First-principles data

Compound & System & Method & Distance between Ca and its nearest neighbor P in the +1 charge state [Å] & off-center distance of the Ca dopant, charge state +1 [Å] & Distance between Ca and its nearest neighbor P in the -1 charge state [Å] & off-center distance of the Ca dopant, charge state -1 [Å] \\
\hline
c-BP & Ca_B center & HSE06 & 2.38 & 0.87 & 2.45 & 0.84 \\